| Compound | Symmetry | Theory | Bare intraband plasma frequency ħω_p [eV] | Lowest unscreened intraband plasma energy over electric-field directions [eV] | Lowest plasmon energy [eV] | Width Δ(ħω) of the transparency band above the plasmon [eV] | Solar absorptance at zero transmittance [%] | Luminous transmittance of a 10 nm thick film [%] |
|---|---|---|---|---|---|---|---|---|
| La5As4Br | I4/m | r2SCAN+rVV10 | 3.58 | 3.51 | 1.26 | 0.44 | 62 | 50 |